Within r2SCAN, TiCuB [P-3m1] (-3% biaxial strain in the (0001) plane) is found to have an a-axis lattice constant of 2.896 Å, a cell length c of 9.244 Å, a theoretical density of 6.045 g cm⁻³, a ⟨dNN⟩ of 2.162 Å, a smallest first-neighbour distance of boron of 1.672 Å and a maximum first-shell bond length around boron of 1.672 Å.
C14H8Se2 [P21/c] (at 6 GPa) was studied in evGW@r2SCAN, where its calculated bandgap equals 3.8 eV.
Within DD-RSH-CAM, 6H-SiC [P63mc, #186] ([11-20]–[1-100] shear strain: +1.8%) is found to have a calculated bandgap of 3.0 eV. In experiments on unstrained SiC (6H, P63mc), the band gap is 3.0 eV (298 K).
CaCuP [Amm2, #38] was studied in r2SCAN, where its N(E) within ~0.4 eV of EF equals 0.228 states/eV per atom.
Within MN15-L, LiAgC2 [P-6m2, #187] (under biaxial strain of -3% in the (0001) plane) is found to have a calculated bandgap of 1.4 eV.
ordered MgPbS0.5Se1.5 [P3m1, #156] was studied in HSE12, where its calculated smallest direct gap equals 2.473 eV.
Fe7Pt [Cmmm, #65] (under biaxial strain of +1% in the (010) plane) was studied in PET-OMat-S (machine-learned potential), where its strain-induced change in total energy equals 2.424 meV atom⁻¹ and its avg. in-plane stress (+ = tension) equals 3.041 GPa.
Within PBEsol, Ba2Ag2TiSe4S [Cm, #8] is found to have a calculated bandgap of 0.0 eV.
Within HSE06, BaSnCl4 [P4/mmm, #123] is found to have a calculated smallest direct gap of 4.551 eV, an isotropic shear modulus μ (Hill approximation) of 10.06 GPa, a Hill Young's modulus EH of 27.58 GPa, a c11 of 51.35 GPa, a c12 of 32.75 GPa and a c13 of 21.55 GPa.
Within MS2, CuAl2GeO6 [P-3m1, #164] is found to have a N(E) within ~0.2 eV of EF of 0.329 states/eV per atom, a spin polarization P close to the Fermi level of -94.36 % and a largest atomic spin magnetic moment of 0.778 μB.
ordered Mg0.5Zn0.5In [R-3m, #166] was studied in HSE06, where its formation energy equals 0.0 eV atom⁻¹.
Within r2SCAN, DyCoAl2 [Cmcm, #63] (remark: doubtful: it includes the strain energy of another functional's geometry) is found to have a formation energy of -0.5 eV atom⁻¹.
FeCo5Al4 [P4/mmm, #123] (at 20 GPa) was studied in PBEsol+DMFT, where its max. long-lived d moment (PM state) equals 2.380 μB and its instantaneous d-shell moment (maximum over sites) equals 2.649 μB.
Within HSE06+D3, AuCN [R3m] is found to have an electron effective mass of 0.49 m₀.
Zr2Ta3NbN2 [P4mm] (+0.8% biaxial strain in the (001) plane) was studied in PET-OMat-S (machine-learned potential), where its strain-induced change in total energy equals 1.642 meV atom⁻¹ and its avg. in-plane stress (+ = tension) equals 2.092 GPa.
Within HISS, RuCoNi2Si8 [R-3m, #166] (at 6 GPa) is found to have a calculated bandgap of 0.0 eV.